formula & symmetry & theory & depth of the highest occupied state below the vacuum level in an isolated layer [eV] & vacuum level difference across the freestanding monolayer [eV] & computed E$_{g}$(monolayer) − E$_{g}$(bulk) [eV] & isolated-layer net areal moment density m/A [μB per nm²] & E$_{exf}$ [meV Å⁻²] \\
\hline
ZnAlS2Br & P3m1 & r2SCAN+rVV10 & 4.86 & 3.68 & -1.19 & 0 & 38.7 \\
Th$_{2}$AsCl$_{2}$ & R-3m & GGA-PBE & 3.58 & 0.00 & 0.00 & 0 & 0.60 \\